DFT (r2SCAN) predicts that a Ga atom (bonded to 4 O; 2.99 Å from the defect) at interstitial H (charge +1; as a hydroxyl; nearest metals Ga at 2.4 Å, Zn at 2.5 Å, Zn at 2.7 Å, Zn at 2.8 Å and Ga at 2.9 Å) in amorphous InGaZnO4 (remark: not checked against measurements; a learned potential made the glass; includes a lasting rearrangement of the glass; without the cell's charged background, about 0.2 eV higher per unit of positive charge; with the core hole its sign may differ) has an initial-state Ga 1s binding-energy shift (relative to its element's mean in the defect-free film) of -0.07 eV and an initial-state Ga 1s binding-energy shift (relative to the same atom without the defect) of -0.01 eV.